DFT results

Calculations on a slab model of the orthorhombic Pca21 ZrO$_{2}$ (101) surface (free-standing, 8 cation layers) (polar axis c, with 3 × (O replaced by NH) on each face per 37 Å² cell, faces named by its polarization as cut) with r²SCAN on r²SCAN+rVV10 geometries (remark: not checked against measurements; the film left that phase as it relaxed, and what it became depends on the search) yield an excess energy normalised to surface area, averaged over both sides, taking the crystal and free NH$_{3}$ and H$_{2}$O at 0 K as zero of 3.010 J/m^2, an E − E$_{ref}$ (ref.: bulk monoclinic P21/c with isolated NH$_{3}$ and H$_{2}$O at 0 K) of 920.7 meV per cation and a surface functionalization energy per O replaced by NH (from the bare film, reactant NH$_{3}$, byproduct H$_{2}$O, negative if downhill) of 0.855 eV.
With r²SCAN+rVV10, we obtain for a freestanding HfO$_{2}$ membrane with (110) faces and 6 cation layers, derived from the tetragonal P42/nmc polymorph (indexed on a 3.6 × 3.6 × 5.2 Å cell, with 1 × (O replaced by 2 Cl) on each face per 26 Å² cell) (remark: not checked against measurements; the film left that phase as it relaxed, and what it became depends on the search) an excess energy normalised to surface area, averaged over both sides, taking the crystal and free HCl and H$_{2}$O at 0 K as zero of 0.931 J/m^2, an E − E$_{ref}$ (ref.: bulk monoclinic P21/c with isolated HCl and H$_{2}$O at 0 K) of 379.7 meV per cation and an absolute electrostatic potential energy difference between the vacuum regions on either side of the slab of 0.00 eV.
Calculations on a slab model of the orthorhombic Pca21 Hf$_{0.5}$Zr$_{0.5}$O$_{2}$ (011) surface (free-standing, 8 cation layers) (polar axis c, Hf and Zr in alternate planes, 1×2 cell, with 1 × (OH⁻ added on the positive face and H⁺ added on the negative face) per 75 Å² cell) with r²SCAN+rVV10 (remark: not checked against measurements; includes the effect of the field from its faces' net charge) yield a surface excess energy per unit area relative to the parent crystal and gaseous H$_{2}$O at 0 K, averaged over both sides of 1.696 J/m^2 and an energy measured from the monoclinic (P21/c) bulk and a reservoir of free H$_{2}$O at 0 K of 534.5 meV per cation.